MnCo2 (P-3m1) by MEAM (force field) → lowest zone-center optical phonon frequency (negative if imaginary) 108.4 1/cm